| crystal | space group | case | functional | remark | result |
|---|---|---|---|---|---|
| Bi2RuFeO6 | R3 | +1.6% uniaxial strain along [0001] | PBEsol | doubtful | strain energy 0.390 meV/atom; σ (uniaxial, tension positive) 0.922 GPa |
| WMoSe2Te2 | P-6m2 | +1.2% biaxial strain in the (0001) plane | PBE+D3(BJ) | - | strain energy 3.498 meV/atom; average of the two in-plane principal stresses (tension taken as positive) 2.240 GPa |
| HfZrGe2O8 | Pmmm | -1% biaxial strain in the (001) plane | PET-OMAD-S+D3(BJ) (machine-learned potential) | - | strain energy 4.025 meV/atom; average of the two in-plane principal stresses (tension taken as positive) -6.013 GPa |
| ordered Sn0.5Ge0.25Si0.25 | Pmm2, No. 25 | +1.5% biaxial strain in the (001) plane | PBEsol | - | strain energy 3.187 meV/atom; average of the two in-plane principal stresses (tension taken as positive) 1.293 GPa |
| CoPtNi2Si4 | Pm, No. 6 | +2% biaxial strain in the (001) plane, other dimensions held | GFN1-xTB (tight binding) | doubtful: it relaxed to a cell whose proportions differ from the given one's by over 8% | strain energy 9.582 meV/atom; average of the two in-plane principal stresses (tension taken as positive) 5.103 GPa |
| ordered Mg0.5Zn0.5O | P3m1, No. 156 | -4.5% biaxial strain in the (0001) plane | PBE | - | strain energy 32.63 meV/atom; average of the two in-plane principal stresses (tension taken as positive) -10.02 GPa |
| ordered Mg2Sn0.5Si0.5O4 | F-43m, No. 216 | -2.4% biaxial strain in the (001) plane | SevenNet-0 (machine-learned potential) | - | strain energy 8.983 meV/atom; average of the two in-plane principal stresses (tension taken as positive) -5.820 GPa |
| Bi3SbTe6 | Pm, No. 6 | -1.5% biaxial strain in the (001) plane | PBEsol+D3(BJ) | doubtful: it includes the strain energy of another functional's geometry | strain energy -1.950 meV/atom |
| 312 MAX phase Ti3C2Ge | - | +1.5% biaxial strain in the (0001) plane, other dimensions held | MACE-MPA-0 (machine-learned potential) | - | strain energy 8.047 meV/atom; average of the two in-plane principal stresses (tension taken as positive) 6.666 GPa |
| ordered Cd0.5Zn0.5S | P-4m2, No. 115 | +0.75% biaxial strain in the (001) plane | Stillinger-Weber (force field) | - | strain energy 0.978 meV/atom; average of the two in-plane principal stresses (tension taken as positive) 0.937 GPa |
| W4Mo2Ir3Ag3 | Pm, No. 6 | -2% biaxial strain in the (001) plane | PET-OMAD-S (machine-learned potential) | - | strain energy 17.33 meV/atom; average of the two in-plane principal stresses (tension taken as positive) -8.852 GPa |
| ZnTe | F-43m | -1.2% biaxial strain in the (001) plane | revPBE+D3(BJ) | - | strain energy 1.790 meV/atom; average of the two in-plane principal stresses (tension taken as positive) -0.770 GPa |